DFT results

Crystal  Space group  Theory  Curie temperature from exchange parameters fitted to energies of magnetic configurations [K]
SrCrF4  I4/mcm, no. 140  r2SCAN+U fit to orders, Monte Carlo  5.0